Computed values

4H-SiC, complex of a Ga-for-Si substitution and a vanadium-for-Si substitution, 4H polytype, charge 0, on the Si site with 4 C at 1.89 to 1.90 Å and the Si site with 4 C at 1.88 to 1.89 Å, atom: C with 1 V at 1.87 Å, 2 Si at 1.87 Å and 1 Ga at 2.05 Å, 1.9 Å from the defect by r²SCAN ΔSCF (remark: such values missed their lab check) => core-level C 1s binding-energy shift (relative to the same site in the perfect crystal) -0.25 eV, core-level C 1s binding-energy shift (relative to the mean over C's sites in the perfect crystal) -0.23 eV, initial-state part of the C 1s shift (relative to the same site in the perfect crystal) 0.12 eV, final-state (screening) part of the C 1s shift (relative to the same site in the perfect crystal) -0.37 eV
h-BN, O_N-H_i pair, at the measured lattice, charge 0, Cs symmetry, local vibrational mode: the only one, mainly a stretch of B-H by r²SCAN (remark: the neighbours' giving way would lower it by roughly 1%) => anharmonic fundamental wavenumber (along this mode alone) 2578 cm-1, anharmonic first-overtone wavenumber 5090 cm-1, anharmonic fundamental wavenumber (with D in place of H) 1904 cm-1, anharmonic H/D wavenumber ratio 1.354, anharmonic change of the wavenumber (from the harmonic one) -2.7 %
InGaAs2, knocked-on arsenic atom, CuAu-ordered zinc-blende lattice, recoiling atom coordinated by 2 Ga and 2 In, 144-atom supercell at 0 K, launched along [1 -0.47 -0.69] (56° from the nearest bonded neighbour), 1.2 Å impact parameter on the In atom 4.8 Å ahead, one trajectory, recoil energy 13.1 eV by r²SCAN molecular dynamics => kinetic energy of the struck atom (at 61.86 fs) 4.31 eV, kinetic energy of the struck atom (at 89.78 fs) 2.22 eV, kinetic energy of the struck atom (at 136.16 fs) 0.83 eV, kinetic energy of the struck atom (at 203.66 fs) 0.88 eV, kinetic energy of the struck atom (at 300.84 fs) 0.07 eV, kinetic energy of the struck atom (at 450.84 fs) 0.14 eV
ZrCpCl3 + AlCl3 → ZrCpCl2 + AlCl4 reaction on Al-terminated ZrAl3(110) in the D0_23 structure, all species adsorbed by harmonic transition-state theory on r²SCAN+rVV10//rev-vdW-DF2 (remark: the same calculation in rev-vdW-DF2 missed its lab check on barriers; further bonds break past the saddle) => log10 of the forward rate constant in s⁻¹ (200 °C, per site at unit coverages) 6.4, log10 of the forward rate constant in s⁻¹ (300 °C, per site at unit coverages) 7.4, log10 of the forward rate constant in s⁻¹ (400 °C, per site at unit coverages) 8.1, log10 of the backward rate constant in s⁻¹ (300 °C, per site at unit coverages) 6.9
α-cristobalite SiO2(101) slab terminated by 2.4 Me3SiO and 2.4 OH groups per nm² of surface, F atom (bonded to Ta; accepting an H bond from O; one of 4 alike) of intact adsorbed TaF5, adsorbate coverage of 0.61 per nm² by HSE06 ΔSCF on r²SCAN+rVV10 geometries (remark: not checked against measurements; one of several forms of this termination) => core-level F 1s binding-energy shift (relative to F bonded to Ta in gaseous TaF5, a mean over 5 such atoms) -2.51 eV
gas-phase reaction Ni(PF3)4 → Ni(PF3)3 + PF3 by PBE0-D3(BJ) (remark: this method missed its lab check) => reaction entropy at 298 K and 1 bar 200 J/(mol K)
hydroxylated monoclinic ZrO2(-111), with 4.5 bridging OH per nm², surface Zr atom (bonded to 6 O, and to O of the adsorbate; 1.3 Å below the adsorbate-free surface's top heavy atom) beside intact adsorbed SiMe3(OEt), coverage 0.75 per nm² by r²SCAN+rVV10 (remark: a bond of the surface opens) => shortest bond length Zr-O 2.02 Å, longest bond length Zr-O 2.25 Å, bond length Zr-O (to the adsorbate) 2.50 Å
HCOOH* → CHOH* + O* on Ru(0001) precovered with 5.9 O/nm², periodic surface cell of 1.02 square nanometres by optB88-vdW//rev-vdW-DF2 (remark: the same calculation in rev-vdW-DF2 missed its lab check on clean surfaces' barriers; the barrier may be too high, as the path starts above the reactants' lowest state; any barrier to entering the layer is left out) => energy of the transition state relative to the gas-phase reactant 0.17 eV
reaction Ti(N(CH3)2)3(Cp)* → Ti(N(CH3)2)3* + (Cp)* on Si-terminated C54-TiSi2(111) precovered with 17.6 Ti per nm², periodic surface cell of 1.82 square nanometres by r²SCAN+rVV10//rev-vdW-DF2 (remark: the same calculation in rev-vdW-DF2 missed its lab check on clean surfaces' barriers; the program warned about an electronic state; an adsorbed state may be short-lived; the top lies below the separated reactants or products) => activation barrier from the adsorbed reactant -0.03 eV
zinc blende AlN with Be on 16.7% of the cation sites and Ti on 16.7% of the cation sites, stress-free, one quasi-random Al32Be8Ti8N48 cell by r²SCAN+rVV10 (remark: not checked against measurements) => energy relative to the wurtzite phase 43.4 meV per formula unit
bulk crystalline SrF2 [Fm-3m], etch reaction SrF2(s) + en(g) → SrF2(en)(g) (en = ethylenediamine) by rev-vdW-DF2//r²SCAN+rVV10 (remark: only r2SCAN+rVV10 has a lab check's verdict) => overall reaction energy per atom removed 2.85 eV
Si(110) surface with each topmost Si atom bonded to one F atom, etch step (*Si)SiF3 + H2O(g) → *SiH + SiF3(OH)(g) (H2O breaking the last Si-Si back bond; once the site has reacted with 2 F2), lateral cell size: 1.25 nm² by RPBE//r²SCAN+rVV10 (remark: r2SCAN+rVV10 missed its lab check on barriers) => activation barrier (from the adsorbed state) 1.22 eV, transition-state energy (relative to the separated reactants) 1.24 eV
gaseous Cu(MeCp)2, name: bis(methylcyclopentadienyl)copper by ωB97M-V//ωB97X-D3(BJ) (remark: not checked against measurements; a ground state's spin is unsure) => adiabatic ionization energy 6.57 eV
second transition state in the aqueous cleavage of the Si-C bond of Si(OH)3-CH2Si(OH)3 (a cluster model of SiC or SiCO) by water, 3 further explicit waters, in pure water, associative path; at this point: Si-C breaks and 3 H transfers by ωB97M-V/SMD//B3LYP-D4 => Si-C Wiberg bond order (bond to the leaving group) 0.18, intrinsic atomic orbital charge on the central Si 1.89 e, intrinsic atomic orbital charge on the leaving C -1.27 e
a bilayer of ZrSSe (Se-Zr-S from the bottom) on SnSe2 in AbC BaC stacking, sites lettered from the bottom, anions in capitals, strained to a common lattice by r²SCAN+rVV10 (remark: not checked against measurements) => valence band maximum relative to the vacuum above (at 0.24 of the way from Γ to M) -6.228 eV, share of the valence band maximum on layer 1 from the bottom 99 %, share of the valence band maximum on layer 2 from the bottom 1 %, conduction band minimum relative to the vacuum above (at M) -5.185 eV, share of the conduction band minimum on layer 1 from the bottom 99 %, share of the conduction band minimum on layer 2 from the bottom 1 %
gaseous Nb(SiMe3)Cl4, name: tetrachloro(trimethylsilyl)niobium by binary-encounter-Bethe (BEB) theory on Hartree-Fock orbitals with an ωB97M-V threshold (remark: not checked against measurements) => peak total electron-impact ionization cross section 27.4 Å², electron energy at the peak of the ionization cross section 72 eV
AlN, Ru_i defect, q = +2, defect density 1×10²⁰ cm⁻³, without phonon-carrier scattering by PBEsol (partly with r²SCAN force constants) + T-matrix and Boltzmann transport (remark: the same calculation in r2SCAN missed its lab check on dopants that give free carriers; the defect's scattering is probably a little low) => mean phonon-defect scattering rate from the force-constant change alone (2 THz) 0.42 ns⁻¹, mean phonon-defect scattering rate from the force-constant change alone (3 THz) 2.1 ns⁻¹, mean phonon-defect scattering rate from the force-constant change alone (4 THz) 7.1 ns⁻¹, mean phonon-defect scattering rate from the force-constant change alone (6 THz) 160 ns⁻¹, mean phonon-defect scattering rate from the force-constant change alone (8 THz) 150 ns⁻¹, mean phonon-defect scattering rate from the force-constant change alone (12 THz) 180 ns⁻¹
a-InGaZnO (In:Ga:Zn = 5:1:6), Zn atom (bonded to 5 O and 1 H; to 5 O without the defect; 1.86 Å from the defect) at interstitial H (charge -1; as H on metal; nearest metals Zn at 1.6 Å, Zn at 1.9 Å, In at 2.0 Å, Zn at 2.2 Å and In at 3.4 Å) by LAK on r²SCAN geometries (remark: such values missed their lab check; a learned potential made the glass; usually not the lowest form at this charge) => quadrupole coupling C_Q of ⁶⁷Zn 13.4 MHz
an intermediate of the gas-phase ligand exchange HfCl4 + BBr3 → HfBrCl3 + BBr2Cl, singlet, with both the old and the new bonds by ωB97X-D3(BJ) => Hf-Cl distance (bond that the reaction breaks) 2.69 Å, Hf-Cl Mayer bond order (bond that the reaction breaks) 0.42, B-Br distance (bond that the reaction breaks) 2.05 Å, B-Br Mayer bond order (bond that the reaction breaks) 0.94, Hf-Br distance (bond that the reaction forms) 2.79 Å, Hf-Br Mayer bond order (bond that the reaction forms) 0.46
outward diffusive transport of B at the mixed Si–Ti termination of Ti5Si3(0001), 2.1 at./nm² of B, subsurface-to-surface migration between the most stable sites, starting depth up to 2.15 Å by RPBE + harmonic transition-state theory on rescaled rev-vdW-DF2 geometries and vibrations (remark: not checked against measurements) => log10 of the rate constant in s⁻¹ (200 °C) -11.2, log10 of the rate constant in s⁻¹ (300 °C) -7.0, log10 of the rate constant in s⁻¹ (400 °C) -4.0
otherwise H-covered Ge(001) with a (2×1) reconstruction, reaction Br* + H* → HBr(g) (recombinative desorption) at facing atoms of two dimer rows (Ge-Br and Ge-H), 2.56 nm² simulation cell by rev-vdW-DF2//r²SCAN+rVV10 (remark: r2SCAN+rVV10 missed its lab check on barriers; a spin crossing wasn't calculated; its electronic state is in doubt) => reverse barrier (from the adsorbed products) 0.00 eV, overall barrier (largest rise from any state to a later one, desorption included) 2.38 eV
bare θ-TaN(0001), ending in Ta, surface Ta atom (bonded to H and 3 N, and to S of the adsorbate; level with the adsorbate-free surface's top heavy atom) beside reacted EtSH (split into C2H5 (on Ta), S (on Ta) and H (on Ta)), adsorbate coverage of 1.12 per nm² by r²SCAN ΔSCF on r²SCAN+rVV10 geometries (remark: its lab check passed, but had no case like this; the surface is metastable, as it has a lower form; its calibration, in a metal, may not carry over; other products may be lower) => core-level Ta 4f7/2 binding energy (from the Fermi level, calibrated to one measured line) 22.88 eV
monoclinic HfO2 [P2_1/c, monoclinic], N_O-Ti_Hf pair, charge +2, spin 1/2, on the O site with 3 Hf at a mean 2.08 Å, about C1 symmetry, nucleus: Ti with 6 O at 1.92 to 2.26 Å and 1 N at 2.01 Å, part of the defect, 2.01 Å from the atom with the most spin by r²SCAN on HSE06 geometries (remark: transition-metal guests' couplings missed their lab check; much of the isotropic part may be the PAW potential's error; the orbital term is left out, and may be large; in a test radical the isotropic part was over 25% off the all-electron value) => isotropic ⁴⁷Ti hyperfine coupling a 3.39 MHz
bare (010) face of beta-phase Ga2O3, reaction Ga* + 3 HCl(g) + CH3CN(g) → Ga vacancy holding 3 H + GaCl3(CH3CN)(g) at a top Ga atom (originally bonded to 3 O), in-plane supercell area: 1.37 nm2 by rev-vdW-DF2//r²SCAN+rVV10 (remark: not checked against measurements; the surface is metastable, as it has a lower form) => overall reaction energy per atom removed -4.55 eV